Calculated properties

Compound & Case & Functional & Remark & O 1s XPS binding energy shift (initial-state approximation) referenced to the mean of all O sites in the defect-free film [eV] & O 1s BE shift (initial state only, same atom, defective minus pristine) [eV] \\
\hline
a-InGaZnO$_4$ (low density, 5.24 g/cc) & O atom (bonded to 1 Ga and 3 Zn; 3.89 Å from the defect) at interstitial H (charge +1; as a hydroxyl; nearest metals Ga at 2.3 Å, Zn at 2.6 Å, Zn at 2.8 Å, Ga at 3.3 Å and In at 3.5 Å) & DFT-r2SCAN & not checked against measurements; a learned potential made the glass; without the cell's charged background, about 0.2 eV higher per unit of positive charge; with the core hole its sign may differ & 0.40 & 0.12 \\
amorphous InZnO_x (In/Zn = 1/1) & O atom (bonded to 3 In; to 3 In and 1 Zn without the defect; 3.32 Å from the defect) at interstitial H (charge -1; as a hydroxyl; nearest metals Zn at 2.2 Å, Zn at 2.4 Å, In at 2.6 Å, In at 2.6 Å and In at 2.7 Å) & DFT-r2SCAN & not checked against measurements; a learned potential made the glass; metals trap two of the electrons, and in HSE06 such forms are almost never as stable as charge +1; includes a lasting rearrangement of the glass; without the cell's charged background, about 0.2 eV higher per unit of positive charge; with the core hole its sign may differ & -0.22 & -0.54 \\